{"compound": "silicon carbodiimide nitride", "space_group": "Aea2", "system": "Pt dopant on a C site", "method": "r²SCAN", "nearest-neighbour Pt–N distance, charge state +1 [angstrom]": 1.71, "Pt displacement from the ideal lattice site, charge state +1 [angstrom]": 0.77, "nearest-neighbour Pt–N distance, charge state 0 [angstrom]": 1.70, "Pt displacement from the ideal lattice site, charge state 0 [angstrom]": 0.36, "nearest-neighbour Pt–N distance, charge state -1 [angstrom]": 1.75, "Pt displacement from the ideal lattice site, charge state -1 [angstrom]": 0.44}
{"compound": "amorphous In-Zn oxide (In:Zn = 1:2)", "system": "Zn atom (neighbours O at 1.97, 2.00, 2.16 and 2.17 Å; H at 1.76 Å; nearest metal Zn at 2.66 Å; 1.76 Å from the defect) at an O vacancy holding one H (charge -1; as H on metal; the missing O was bonded to 2 In and 2 Zn; nearest metals Zn at 1.9 Å, In at 1.9 Å, Zn at 2.4 Å, In at 2.6 Å and Zn at 3.0 Å)", "method": "HSE06 ΔSCF on r²SCAN geometries", "remark": "not checked against measurements; a learned potential made the glass; it may ionize in a larger cell; metals trap two of the electrons, and in HSE06 such forms are almost never as stable as charge +1; without the cell's charged background, about 0.2 eV higher per unit of positive charge", "core-electron binding energy shift ΔCEBE of Zn 2p from the Zn mean in the defect-free film [eV]": -0.12}
{"compound": "gas-phase dissociative electron attachment e⁻ + ZrPh(OMe)3 → Zr(OMe)3⁻ + Ph", "method": "r²SCAN-D4//ωB97X-D3(BJ)", "remark": "not checked against measurements", "thermodynamic threshold energy at 0 K [eV]": 3.08}
{"compound": "SiH2Cl2 adsorbate on the Si-terminated (011) surface of PtSi (axis setting b < a < c) precovered with 15.8 Si atoms per nm²", "system": "1.58 nm² cell", "method": "rev-vdW-DF2", "remark": "the search may have missed a lower arrangement of the layer", "net adsorbate charge (Bader partitioning of the electron density) [e]": -0.04, "adsorption-induced work function shift Δφ [eV]": -0.07, "highest unscaled harmonic adsorbate frequency ω_max [cm-1]": 2211}
{"compound": "non-crystalline In–Ga–Zn oxide with [In]:[Ga]:[Zn] = 1:3:6", "system": "O atom (bonded to 2 Ga and 2 Zn; 3.26 Å from the defect) at interstitial H (charge +1; as a hydroxyl; nearest metals Zn at 2.3 Å, Ga at 2.5 Å, Ga at 2.6 Å, Zn at 2.7 Å and Ga at 3.1 Å)", "method": "r²SCAN", "remark": "not checked against measurements; a learned potential made the glass; without the cell's charged background, about 0.2 eV higher per unit of positive charge; with the core hole its sign may differ", "initial-state O 1s core-level shift (CLS) from the mean O binding energy in the defect-free film [eV]": 0.70, "initial-state O 1s core-level binding energy shift relative to the same atom in the defect-free structure [eV]": 0.02}
{"compound": "4H-silicon carbide", "system": "complex of C on the Si site and a Mg dopant on a Si site, 4H polytype, charge +1, Cs symmetry, local vibrational mode: the 3rd highest of 4, mostly of atoms other than the defect's C, in a phonon gap", "method": "PBEsol at r²SCAN's lattice", "remark": "its lab check passed, but had no case like this; the ground state's spin is unsure", "mode frequency (harmonic) [cm-1]": 671}
{"compound": "gaseous FeC4H9N2O2S in the saturated vapor over solid Fe2(StBu)2(NO)4", "system": "molecular crystal, space group C2/m, 1 formula unit per primitive cell", "method": "rev-vdW-DF2", "remark": "this method missed its lab check on differences between like compounds; melting and decomposition are ignored; this method overstates metal-organics' vapor pressures, on average over tenfold; this functional's sublimation energies depend on the pseudopotentials", "equilibrium mole fraction at the temperature corresponding to a vapor pressure of 1 mmHg": 2.9e-16}
{"compound": "the second transition state in the aqueous cleavage of the Si-Si bond of SiHF2-SiH3 (a cluster model of silicon) by acid hydrolysis with H3O⁺", "system": "3 further explicit waters, etchant at 1 mol/L, associative path; at this point: Si-Si breaks and H transfer", "method": "ωB97M-V/SMD//B3LYP-D4", "WBI(Si–Si_leaving)": 0.37, "charge of the central Si in Knizia's intrinsic atomic orbital scheme [e]": 1.65, "net atomic charge of the leaving Si from IAO population analysis [e]": -0.13}
{"compound": "F⁻-induced scission of the Si-Cl bond of the halogen-etched Si model cluster Si(SiH3)3-Cl in water", "system": "1 further explicit water, etchant at 1 mol/L, associative path", "method": "r²SCAN-D4/SMD//B3LYP-D4", "remark": "this method missed its lab check; the change with temperature is unreliable; rough, as its top isn't a saddle; with so few waters the barrier may be far off", "log10(k_Eyring/s⁻¹) per bond at 80 °C with 1 mol/L etchant": 8.5}
{"compound": "SiH3N(CH3)2* → N(CH3)2* + SiH3* on Br-precovered, Si-terminated Mo3Si(110) (7.4 Br/nm²)", "system": "1.35 nm² cell", "method": "harmonic transition-state theory on RPBE//rev-vdW-DF2", "remark": "may be too fast, as any rise to the separated fragments isn't counted; the reactant is unbound in this method, so this means little", "200 °C forward rate constant, log10(k/s⁻¹)": -41.4, "300 °C forward rate constant, log10(k/s⁻¹)": -32.6, "400 °C forward rate constant, log10(k/s⁻¹)": -26.4}
{"compound": "(111) surface of β-PbF2", "system": "top Pb atom (originally bonded to 7 F) carrying 2 NMe2 (the surface has 2 F fewer), 1.35 nm² cell", "method": "r²SCAN+rVV10", "Pb Bader charge [e]": 1.43, "total Bader charge of the ligands [e]": -1.14, "outward displacement of the Pb atom [angstrom]": 0.22, "shortest bond distance from the Pb atom to the surface [angstrom]": 2.32, "number of remaining Pb–surface bonds": 1}
{"compound": "reaction Al(C2H5)(acac)* → Al(acac)* + C2H5* on Al-terminated Ni2Al3(10-11)", "system": "acac: acetylacetonate", "method": "r²SCAN+rVV10//rev-vdW-DF2", "remark": "the same calculation in rev-vdW-DF2 missed its lab check; the saddle has no imaginary mode on a rigid slab", "E_a from the adsorbed reactant [eV]": 0.71}
{"compound": "HfSiO4", "space_group": "I41/amd", "system": "F on O's site next to Y on Hf's site, in its lowest form at each charge", "method": "HSE06", "remark": "not checked against measurements", "(+1/0) level relative to the valence band maximum [eV]": 0.03, "pressure coefficient of the (+1/0) charge transition level with respect to the valence band edge [meV/GPa]": -8, "d[E_C − ε(+1/0)]/dP [meV/GPa]": 32}
{"compound": "two-step thermal ALD of Rh on Rh(211), with a [RhCl(CO)2]2 dose followed by a N2H4 dose", "system": "doses: 10 Pa for 2 s then 100 Pa for 10 s, with 5 s purges", "method": "a mean-field microkinetic model on rev-vdW-DF2 (worse than guessing on published processes)", "remark": "this model missed its lab check; every site acts as a step edge in the model; the model has no sink for the precursor's carbon, so any that stays limits growth; unlimited, CVD-like growth from an endless supply of gas", "net per-cycle Rh growth at 300 °C [atoms/nm²]": 110, "net per-cycle Rh growth at 400 °C [atoms/nm²]": 3200}
{"compound": "hydroxylated (101) face of α-cristobalite SiO2 with 4.9 OH nm⁻² present as single silanols", "system": "band of the O-H stretch of OH bonded to Hf (the lower in wavenumber of 2 such; one mode per cell) at the reacting site after the step O-HfCl2(OH)* + H2O → O-HfCl(OH)2* + HCl (earlier: HfCl4 binds at O-H and loses Cl as HCl, then H2O replaces the grafted group's Cl with OH, releasing HCl), 1.6 nm² cell", "method": "GGA-PBEsol", "remark": "not checked against measurements; the product may have lower forms; rough, from few k-points", "in-plane infrared intensity I_x + I_y per cell [km/mol]": 69}
{"compound": "reaction Al(CH3)2Cl* → Al(CH3)Cl* + CH3* on Al-terminated θ-CuAl2(001) precovered with 1.1 iPr-amd per nm²", "system": "1.83 nm² cell, iPr-amd: N,N'-diisopropylacetamidinate", "method": "r²SCAN+rVV10//rev-vdW-DF2", "remark": "the same calculation in rev-vdW-DF2 missed its lab check on clean surfaces' barriers", "E_a from the adsorbed reactant [eV]": 0.43, "TS energy vs. gas-phase reactant [eV]": -1.05}